Simulation summary

Crystal & Symmetry & Case & Functional & Remark & Result \\
\hline
triclinic Ag8Hg16In7RhSe32 & P1, #1 & spin-restricted & r²SCAN+rVV10 & - & volume per atom 27.8 Å3/atom \\
monoclinic CuAlOS & P21/c, #14 & - & HSE06 & - & calculated E_g 2.35 eV \\
trigonal Ti2SnO6 & P-31m, #162 & neutral O vacancy (VO) & r²SCAN & - & vacancy-induced Δμ_tot 0.00 Bohr magnetons \\
orthorhombic MgZrIn & Amm2, #38 & - & r²SCAN & - & compression modulus 78 GPa \\
tetragonal PbBiSe2F & P4/nmm, #129 & - & r²SCAN+rVV10 & - & magnetization M 0.00 μB per atom \\
hexagonal ZnWN2 & P63mc, #186 & - & r²SCAN+rVV10 & - & magnetization M 0.00 μB per atom \\
triclinic Bi15ScO24(11-1) surface & P1, #1 & - & r²SCAN & - & surface energy σ 0.22 J m⁻² \\
Eu5Ru2O12 & C2/m & - & HSE06 & - & calculated E_g 2.04 eV \\
monoclinic CsHgTe & C2/m, #12 & - & r²SCAN & - & compression modulus 11 GPa \\
orthorhombic Na3AgS2 & Ibam, #72 & - & DD-r²SCANH with spin-orbit coupling & - & minimum direct energy gap less the fundamental gap with the dielectric-dependent hybrid DD-r²SCANH 0.31 eV \\
D024 HfPt3(0001) surface & - & - & RPA, on RPBE's structures & - & E_ads^RPA(CO) -1.23 eV \\
Ra3Tm2O6 & I4/mmm & - & r²SCAN & 4f moments left out & magnetization M 0.00 μB per atom \\
Rb2V3O8 & P4bm & - & r²SCAN+U+rVV10 & the magnetic order is undecided & maximum local moment m_max 0.66 Bohr magnetons; magnetisation μ_0M 0.05 T; E(lowest non-FM order) − E(FM) 0.0 meV per magnetic atom \\
rhombohedral GaAlSb2 & R3m, #160 & - & DD-RSH-CAM with spin-orbit coupling & - & calculated minimum direct energy gap less the fundamental gap with the dielectric-dependent range-separated hybrid DD-RSH-CAM 0.00 eV \\
cubic Mo24Si7P & Im-3, #204 & - & r²SCAN & - & shear modulus of elasticity 136 GPa; modulus of elasticity 349 GPa \\
tetragonal GeSiSe4 & I-4, #82 & - & r²SCAN & - & formation enthalpy -0.41 eV/atom \\
monoclinic LuTiO3Br & C2/m, #12 & - & HSE06 & - & ε(0) 18.6 \\
alpha-tin monosulfide & Pnma, #62 & neutral Sn vacancy (VSn) & r²SCAN+rVV10 & - & vacancy-induced Δμ_tot 0.00 Bohr magnetons \\
triclinic Ca3Fe4V6O24 & P-1, #2 & - & r²SCAN+U & - & formation enthalpy -2.41 eV/atom \\
monoclinic gold(III) phosphate & C2/c, #15 & - & r²SCAN & - & volume per atom 14.2 Å3/atom \\
orthorhombic ScGeSe3 & Cmc21, #36 & - & r²SCAN+rVV10 & - & calculated E_g 0.00 eV \\
monoclinic Na3ErV2O8 & P21/c, #14 & - & r²SCAN & - & density 4.10 g/cm³; E_hull (compound itself excluded from the hull) -9 meV per atom \\
β-chromium arsenate & - & - & r²SCAN+rVV10 & - & compression modulus 112 GPa \\
orthorhombic Mg3MoN4 & Pmn21, #31 & - & HSE06 & - & calculated E_g^dir 4.33 eV; calculated SOC-corrected band gap 4.24 eV \\
Ti8Si & I4/mmm & - & r²SCAN & - & density 4.61 g/cm³; E_hull (compound itself excluded from the hull) 78 meV per atom; cohesive energy of the solid 4.84 eV/atom; D(E_F) 1.28 per eV per atom \\
orthorhombic SrCaHf2O6 & Imm2, #44 & - & DD-RSH-CAM with spin-orbit coupling & - & calculated E_g 7.08 eV \\
hexagonal Hf6FeGa2(10-10) surface & P-62m, #189 & - & r²SCAN & - & E_vac − E_F 3.91 eV \\
monoclinic Ba24Sr11AlO36 & Pm, #6 & - & r²SCAN0 & - & formation enthalpy -2.77 eV/atom \\
tetragonal Cr3B2 & P4/mbm, #127 & - & r²SCAN & - & shear modulus of elasticity 213 GPa; modulus of elasticity 496 GPa \\
rhombohedral La2CoGaO6 & R-3, #148 & - & HSE06, intrinsic part, bands filled at 300 K & - & HSE06 SHC 3 ħ/e S/cm; σ_SH (HSE06, spin ∥ spin current) 0 ħ/e S/cm \\
tetragonal NbZn2Ga(110) surface & P4/mmm, #123 & - & r²SCAN+rVV10 & - & surface energy σ 2.19 J m⁻² \\
monoclinic Y7Cu16NbO32 & C2, #5 & - & r²SCAN+U & - & density 6.20 g/cm³; E_hull (compound itself excluded from the hull) 29 meV per atom \\